With HSE12+SOC, we obtain for C₃Si₂Ta (space group P6₃mc) a calculated E_gap of 0.00 eV.
Calculations on Cd₂PbS₂Se (space group Cmc2₁) with DD-r²SCANH yield a calculated E_gap of 3.04 eV.
With PBEsol, we obtain for NSc (space group P6₃/mmc) (fixed YN cell) a calculated E_gap of 0.58 eV. Experimentally, unstrained NSc (Fm-3m) has a band gap of 0.9 eV.
Calculations on GeRh₂Zn (space group P4/mmm) with HSE12s yield a calculated E_gap of 0.00 eV.
Calculations on BCLa₄Pd₂Zn₂ (space group I4/mmm) (under uniaxial strain of +1.2% in the [100] direction) with r²SCAN yield a calculated E_gap of 0.00 eV.
Calculations on D019 Ir₃Mo ((112̄0) in-plane biaxial strain of -1.2%) with WC yield a calculated E_gap of 0.00 eV.
Calculations on Pt2S2SeTe (space group P1) with optB88-vdW yield a calculated E_gap of 0.00 eV.
With r²SCAN+rVV10, we obtain for Sn2Ge3Se2Te3 (space group R3m) a calculated E_gap of 0.30 eV.
With PBEsol+DMFT, we obtain for CoPt8 (space group I4/mmm) (at 10 GPa) a calculated E_gap of 0.00 eV.
Calculations on Ga₂InN₄Sc (space group Cm) (fixed ScInAl₂N₄ cell) with mBJ yield a calculated E_gap of 2.88 eV.
With HSE06, we obtain for Nb₂Si₆Ta (space group C222) a calculated E_gap of 0.00 eV.
Calculations on AlCo₄Ga₅Rh₂ (space group I4/mmm) with HSE06 yield a calculated E_gap of 0.00 eV.